Simulation summary

Ti4H3 in P-4m2 by r2SCAN meta-GGA => net magnetization 0.0 μB/atom
tetragonal palladium chloride in P4_2/nmc, No. 137 by HSE06 hybrid DFT => computed energy gap 1.0 eV
rhombohedral KPt3RhO8 in R-3m, No. 166 by r2SCAN meta-GGA => net magnetization 0.0 μB/atom
tetragonal Li2SrSiS4 in I-42m, No. 121 by r2SCANh => average volume per atom 20 Å³ per atom
tetragonal Hf3Te2 in I4/mmm, No. 139 by DFT (PBE) => ΔEf -0.6 eV per atom
hexagonal gadolinium(III) hydroxide by r2SCAN+rVV10 => ΔEf -2.1 eV per atom
trigonal zirconium molybdate in P-3m1, No. 164 by r2SCAN meta-GGA => computed energy gap 3.6 eV
orthorhombic ZnGeTe2 in Pnma, No. 62 by HSE06 hybrid DFT => computed energy gap 1.6 eV
orthorhombic KCuZrF7 in Cmcm, No. 63 by r2SCAN meta-GGA => net magnetization 0.0 μB/atom
tetragonal TlAuI2 in P4_2/m, No. 84 by HSE06 hybrid DFT => net magnetization 0.0 μB/atom
hexagonal SmRhPb in P-62m, No. 189 by r2SCAN meta-GGA => theoretical density 11.32 g/cm^3, ΔE vs. competing phases -92 meV per atom, DOS at EF 0.61 per eV per atom
monoclinic lithium gadolinium tungstate in P2/c, No. 13 by r2SCAN+U => net magnetization 0.0 μB/atom
cubic KPaO3 in Pm-3m, No. 221 by r2SCAN meta-GGA => theoretical density 6.39 g/cm^3, E_coh 6.52 eV per atom
cubic TlNbF6 in Fm-3m, No. 225 by r2SCAN+U => average volume per atom 26 Å³ per atom
Pb2Ge5O12 in R-3 by r2SCAN+rVV10 => bulk modulus 51 GPa
rhombohedral Na2Fe3Cl8 in R-3m, No. 166 by r2SCAN meta-GGA => theoretical density 2.79 g/cm^3, ΔE vs. competing phases 2 meV per atom, E_coh 3.45 eV per atom
trigonal LiY2CuTe4 in P3m1, No. 156 by r2SCAN meta-GGA => ε∞ (r2SCAN) 8.15
rhombohedral Pb2Bi4Sb2Te11 in R3m, No. 160 by r2SCAN meta-GGA => net magnetization 0.0 μB/atom
orthorhombic CaNi2Si in Pmma, No. 51 by DFT (PBEsol) (remark: the magnetic order is undecided) => site magnetic moment (max.) 0.52 Bohr magnetons, μ_0M_s 0.15 T, abs((N_↑ − N_↓)/(N_↑ + N_↓)) at EF 60 %, energetic preference for ferromagnetism over the lowest-lying alternative ordering 0.0 meV per magnetic atom
cubic MgCu4In in F-43m, No. 216 by r2SCAN meta-GGA => theoretical density 7.66 g/cm^3, ΔE vs. competing phases -38 meV per atom, E_coh 3.40 eV per atom, DOS at EF 0.43 per eV per atom
rhombohedral GdNi3 in R-3m, No. 166 by r2SCAN meta-GGA => theoretical density 9.70 g/cm^3, ΔE vs. competing phases -6 meV per atom, E_coh 4.82 eV per atom, DOS at EF 0.73 per eV per atom
cubic RuSeS in P2_13, No. 198 by r2SCAN+rVV10 => theoretical density 7.27 g/cm^3, E_coh 4.78 eV per atom
TiOBr in Pmmn by r2SCAN+rVV10 => frozen-geometry energy gain of ferromagnetic over antiparallel order -24.5 meV per magnetic atom, change in E_AFM − EFM per 1% volume expansion 1.04 meV per magnetic atom, ferromagnetic moment size normalised to that in the antiparallel configuration 1.05, (V_↑↑ − V_↑↓)/V_↑↓ 0.95 %, absolute change in the FM–AFM energy difference for a 1% volume increase 1.04 meV per magnetic atom, magnitude of the volume change needed to make the two magnetic orders degenerate 13.1 %
Ni15O16 in Cmmm by r2SCAN+U => net magnetization 0.1 μB/atom